DFT results

cubic Cs2TiBr6 (cesium titanium bromide) in Fm-3m, no. 225 was studied in HSE06, where its theoretical direct gap Eg^dir equals 2.78 eV.
Within HSE06, cubic MgSc2Te4 in Fd-3m, no. 227 is found to have a theoretical band gap Eg of 1.16 eV.
Within BEEF-vdW, YbGaSn in P63/mmc is found to have an atomic volume of 26.1 Å³ per atom.
Within PBE, cubic Ca2PdIn in Fm-3m, no. 225 is found to have a net magnetic moment μ of 0.00 μB/atom.